First-principles data

Formula & Symmetry & System & Method & Remark & Result & observed \\
\hline
Pb2NbO2(SeO3)2Cl & P21 & Cl on O's site, site 2a at 0.33 0.51 0.76 & r²SCAN with HSE06 band edges & - & (+1/−1) charge transition level above the VBM 2.64 eV; (+1/−1) charge transition level below the CBM 0.95 eV & - \\
GaAlSb2 & I-42d & interstitial Al & r²SCAN+rVV10 with HSE06 band edges & - & (+1/0) charge transition level above the VBM 1.40 eV; (+1/0) charge transition level below the CBM 0.01 eV & - \\
Bi$_{2}$S$_{6}$O$_{21}$ & P$\bar{1}$ & H$_{\mathrm{i}}$ & r²SCAN with HSE06 band edges & - & (+1/−1) charge transition level above the VBM 3.23 eV; (+1/−1) charge transition level below the CBM 2.72 eV & - \\
barium disulfide & C2/c & F$_{\mathrm{S}}$ & r²SCAN+rVV10 with HSE06 band edges & further charges may be stable & (+1/−1) charge transition level above the VBM 0.93 eV; (+1/−1) charge transition level below the CBM 1.77 eV & - \\
β-silicon nitride & - & Mg$_{\mathrm{Si}}$ & HSE06 hybrid DFT & - & (0/−1) charge transition level above the VBM 0.54 eV; (0/−1) charge transition level below the CBM 5.24 eV; (−1/−2) charge transition level above the VBM 1.41 eV; (−1/−2) charge transition level below the CBM 4.37 eV & - \\
aluminum nitride & - & Y$_{\mathrm{Al}}$-Y$_{\mathrm{Al}}$ & HSE06 hybrid DFT & - & (+1/0) charge transition level above the VBM 0.18 eV; (+1/0) charge transition level below the CBM 5.42 eV; (0/−1) charge transition level above the VBM 5.47 eV; (0/−1) charge transition level below the CBM 0.13 eV & - \\
Sr2InTaO6 & I4/m & Li on Sr's site & r²SCAN with HSE06 band edges & The perfect crystal gains by a distortion that a defect or a carrier set off in another calculation, so it is probably unstable at 0 K, and these numbers are for the undistorted form & (0/−1) charge transition level above the VBM 1.03 eV; (0/−1) charge transition level below the CBM 4.86 eV & - \\
AlLiK$_{2}$P$_{2}$ & Ibam & Co$_{\mathrm{Li}}$ & HSE06 hybrid DFT & - & (+1/0) charge transition level above the VBM 1.11 eV; (+1/0) charge transition level below the CBM 1.53 eV & - \\
sapphire (alumina) & - & Hf$_{\mathrm{Al}}$-Si$_{\mathrm{Al}}$ & r2SCAN meta-GGA & - & (+2/0) charge transition level above the VBM 4.67 eV; (0/−2) charge transition level above the VBM 6.64 eV & - \\
SrZr$_{4}$As$_{6}$O$_{24}$ & R$\bar{3}$ & F$_{\mathrm{O}}$, frac. coords [0.08, 0.22, 0.7], Wyckoff symbol 18f & r²SCAN with HSE06 band edges & - & (+1/−1) charge transition level above the VBM 3.02 eV; (+1/−1) charge transition level below the CBM 3.38 eV & - \\
Re6Se7I4 & R3c & F on I's site, site 18b at 0.07 0.4 0.95 & HSE06 hybrid DFT & - & (0/−1) charge transition level above the VBM 2.15 eV; (0/−1) charge transition level below the CBM 0.34 eV & - \\
CuBS2 & I-42d & Be on B's site & r²SCAN with HSE06 band edges & - & (0/−1) charge transition level above the VBM 0.13 eV; (0/−1) charge transition level below the CBM 2.64 eV & - \\
InYF$_{6}$ & Fm$\bar{3}$m & V$_{\mathrm{F}}$ & DD-RSH-CAM & - & (+1/0) charge transition level above the VBM 9.43 eV; (+1/0) charge transition level below the CBM 3.85 eV; (0/−1) charge transition level above the VBM 10.13 eV; (0/−1) charge transition level below the CBM 3.15 eV & - \\
RhScF$_{6}$ & R$\bar{3}$ & Zn$_{\mathrm{Sc}}$ & r²SCAN with HSE06 band edges & further charges may be stable & (0/−1) charge transition level above the VBM 1.74 eV; (0/−1) charge transition level below the CBM 2.58 eV & - \\
RbSmMo2O8 & Pbcn & Mg on Sm's site & HSE06 hybrid DFT & 4f levels left out & (+1/0) charge transition level above the VBM 0.75 eV; (+1/0) charge transition level below the CBM 4.36 eV; (0/−1) charge transition level above the VBM 1.16 eV; (0/−1) charge transition level below the CBM 3.95 eV & - \\
RhZnF$_{5}$ & C2/c & S$_{\mathrm{F}}$, Wyckoff position 4e at (0, 0.12, 0.25) & HSE06 hybrid DFT & - & (+1/0) charge transition level above the VBM 0.52 eV; (+1/0) charge transition level below the CBM 2.71 eV; (0/−1) charge transition level above the VBM 2.01 eV; (0/−1) charge transition level below the CBM 1.22 eV & - \\
Ga$_{2}$Sr$_{3}$O$_{6}$ & I4/mmm & Ga$_{\mathrm{i}}$ & HSE06 hybrid DFT & - & (+3/+2) charge transition level above the VBM 2.64 eV; (+3/+2) charge transition level below the CBM 0.21 eV; (+2/+1) charge transition level above the VBM 2.64 eV; (+2/+1) charge transition level below the CBM 0.20 eV & - \\
aluminum selenide & Cc & As$_{\mathrm{Se}}$, Wyck. 4a, frac. coords. 0.36 0.41 0.12 & r²SCAN with HSE06 band edges & further charges may be stable & (0/−1) charge transition level above the VBM 0.93 eV; (0/−1) charge transition level below the CBM 1.96 eV & - \\
SnZnAsP & I2$_{1}$2$_{1}$2$_{1}$ & Sb$_{\mathrm{Sn}}$ & r²SCAN with HSE06 band edges & - & (+1/0) charge transition level above the VBM 1.00 eV; (+1/0) charge transition level below the CBM 0.14 eV & - \\
Pr$_{2}$(HPO$_{3}$)$_{3}$·H$_{2}$O & P2$_{1}$/c & V$_{\mathrm{O}}$, Wyckoff position 4e at (0.34, 0.12, 0.8) & DD-RSH-CAM & 4f levels left out & (+2/0) charge transition level above the VBM 4.56 eV; (+2/0) charge transition level below the CBM 5.25 eV & - \\
Ca$_{3}$SiO & Pnma & H$_{\mathrm{i}}$ & HSE06 hybrid DFT & - & (+1/0) charge transition level above the VBM 0.61 eV; (+1/0) charge transition level below the CBM 0.00 eV & - \\
C-type yttrium oxide & - & H$_{\mathrm{i}}$ & HSE06 hybrid DFT & - & (+1/−1) charge transition level above the VBM 3.48 eV; (+1/−1) charge transition level below the CBM 2.17 eV & - \\
Mg3BN3 & P4/mmm & interstitial H & r²SCAN with HSE06 band edges & further charges may be stable & (+1/−1) charge transition level above the VBM 0.99 eV; (+1/−1) charge transition level below the CBM 0.27 eV & - \\
alarsite (aluminum arsenate) & - & O$_{\mathrm{i}}$ & r²SCAN with HSE06 band edges & - & (+1/0) charge transition level above the VBM 1.62 eV; (+1/0) charge transition level below the CBM 4.66 eV; (0/−1) charge transition level above the VBM 3.50 eV; (0/−1) charge transition level below the CBM 2.78 eV; (−1/−2) charge transition level above the VBM 4.18 eV; (−1/−2) charge transition level below the CBM 2.10 eV & - \\
antimony selenide & C2/m & As$_{\mathrm{Se}}$, site multiplicity 4, Wyckoff letter i, coordinates 0.47, 0, 0.71 & r²SCAN+rVV10 with HSE06 band edges & - & (0/−1) charge transition level above the VBM 0.00 eV; (0/−1) charge transition level below the CBM 0.83 eV & - \\
SnBiSbO$_{6}$ & P312 & Sn$_{\mathrm{Bi}}$ & HSE06 hybrid DFT & - & (+1/−1) charge transition level above the VBM 1.92 eV; (+1/−1) charge transition level below the CBM 1.53 eV & - \\
Ca2HfO4 & Pbam & interstitial H & HSE06 hybrid DFT & - & (+1/−1) charge transition level above the VBM 3.57 eV; (+1/−1) charge transition level below the CBM 1.89 eV & - \\
tin disulfide & R$\bar{3}$m & Sn$_{\mathrm{S}}$, 6c site (0, 0, 0.36) & r²SCAN+rVV10 with HSE06 band edges & further charges may be stable & (+4/0) charge transition level above the VBM 1.89 eV; (+4/0) charge transition level below the CBM 0.37 eV; (0/−2) charge transition level above the VBM 2.17 eV; (0/−2) charge transition level below the CBM 0.09 eV & - \\
wurtzite GaN & P63mc & Ca on Ga's site & r2SCAN meta-GGA & - & (0/−1) charge transition level above the VBM 0.16 eV & GaN (P63mc): defect level above the valence band = 169 meV (for Ca, acceptor) \\
MgCa$_{2}$O$_{3}$ & P$\bar{3}$m1 & Eu$_{\mathrm{Ca}}$ & HSE06 hybrid DFT & - & (+1/0) charge transition level above the VBM 3.55 eV; (+1/0) charge transition level below the CBM 2.18 eV & - \\
Ag$_{2}$GeS$_{3}$ & Cmc2$_{1}$ & S$_{\mathrm{Ge}}$ & r²SCAN with HSE06 band edges & further charges may be stable & (0/−1) charge transition level above the VBM 1.06 eV; (0/−1) charge transition level below the CBM 0.57 eV; (−1/−2) charge transition level above the VBM 1.58 eV; (−1/−2) charge transition level below the CBM 0.06 eV & - \\
Cd3BeS4 & I-42m & S vacancy & DD-RSH-CAM & - & (+2/0) charge transition level above the VBM 1.69 eV; (+2/0) charge transition level below the CBM 1.56 eV & - \\